Simulation summary

Crystal	Symmetry	System	Theory	Remark	Result
α-cristobalite SiO2(101) with 4.9 single silanols per nm²	-	band of the Si-O stretch of OH bonded to Si (mixed with the motion of the slab's own bonds; one mode per cell) at the reacting site after the step O-H* + InMe3 → O-InMe2* + CH4, 1.6 nm² cell	r²SCAN+rVV10	such values missed their lab check in r2SCAN+rVV10; the product may have lower forms	harmonic frequency 926 cm^-1; harmonic vibrational frequency upon H-to-D isotopic substitution 928 cm^-1
amorphous InGaZnO$_{4}$ with a low mass density of 4.75 g cm⁻³	-	O atom (bonded to 3 Ga; 2.10 Å from the defect) at an O vacancy (charge +2; the missing O was bonded to 2 In and 1 Ga; nearest metals Ga at 2.0 Å, In at 2.4 Å, Zn at 2.8 Å, Ga at 2.8 Å and In at 2.8 Å)	HSE06 on r²SCAN geometries	such values missed their lab check; a learned potential made the glass; includes a lasting rearrangement of the glass	oxygen-17 quadrupolar coupling C_Q 6.06 MHz
monoclinic HfO2	P21/c	Tc on Hf's site, net spin 1 μB at charge -2 and 0 μB at charge -3	HISS	one charge is never the lowest (negative U); a lower electronic state was found; the carrier changes its orbital on the way; one vibration describes it poorly; such barriers missed their lab check, and real ones can be far lower	classical barrier for electron capture at charge state -2 (configuration-coordinate diagram) 0.42 eV; nonradiative electron capture barrier in the Marcus approximation, charge state -2 before capture 0.30 eV
Ru(0001) (clean surface)	-	ordered monolayer of the thiol C8H18S (R-SH → RS* + ½ H2, R = octyl), 3.97 molecules per nm², 1 per cell	optB88-vdW on rev-vdW-DF2 geometries	not checked against measurements	energy change per molecule on reaction of the gas with the uncoated surface (negative if energy is released) -2.89 eV
Σ7 (111) twist grain boundary in diamond-cubic Si	-	-	DFT (r2SCAN)	not checked against measurements	ideal brittle fracture energy of the perfect lattice on the GB planes 3.11 J/m²